* Mg2VO3 (I4/mmm), temperature: 300: r²SCAN+U share of the heat-carrying phonons' scattering that is by four-phonon collisions at 300 K by the Boltzmann equation in r2SCAN+U 8.1 %, free path beyond which half of the heat is carried at 300 K by the Boltzmann equation in r2SCAN+U 38.3 nm
* Fe3Ni2 (R-3m), (01-15) facet: r2SCAN work function 4.77 eV